According to LC-ωPBE-D3(BJ)/SMD//B3LYP-D4 with no outer waters, the aqueous conversion of [Ce(P2O7)(H2O)6]⁻ (square antiprismatic, doublet, ligand bound by 2 phosphoryl O) to [Ce(P2O7)(H2O)5]⁻ (capped octahedral, doublet, ligand bound by 2 phosphoryl O) (balanced by liquid water; ligand, in any protonation state: pyrophosphate) (remark: not checked against measurements) has a standard ΔG at 25 °C of -2.5 kJ mol⁻¹.
According to ωB97M-V/SMD//B3LYP-D4 with no outer waters, the aqueous conversion of [Cd(C4H4O6)(H2O)5] (capped trigonal prismatic, singlet, ligand bound by 1 alcohol OH and 1 carboxyl O, protonated at alcohol O and coordinated alcohol O) to [Cd(C4H4O6)(H2O)4] (octahedral, singlet, ligand bound by 2 carboxyl O, protonated at alcohol O ×2) (balanced by liquid water; ligand, in any protonation state: L-tartrate) (remark: not checked against measurements) has a standard ΔG at 25 °C of -11.5 kJ mol⁻¹.
At the LC-ωPBE-D3(BJ)/SMD//B3LYP-D4 with no outer waters level, the aqueous conversion of [TiF2(OH)2(H2O)2]⁻ (distorted octahedral, doublet) to [TiF2(OH)2(H2O)]⁻ (trigonal bipyramidal, doublet) (any H2O consumed or released counted as liquid water) (remark: not checked against measurements) shows a standard ΔG at 25 °C of -5.5 kJ mol⁻¹.
At the ωB97M-V/SMD//B3LYP-D4 with no outer waters level, the aqueous conversion of [WO2(C7H4O3)(OH)2]²⁻ (distorted octahedral, singlet, ligand bound by 1 carboxyl O and 1 phenolic O) to [WO2(C7H5O3)(OH)3]²⁻ (octahedral, singlet, ligand bound by 1 carboxyl O, protonated at phenolic O) (balanced by liquid water; ligand, in any protonation state: salicylate) (remark: not checked against measurements) shows a standard ΔG at 25 °C of 27.5 kJ mol⁻¹.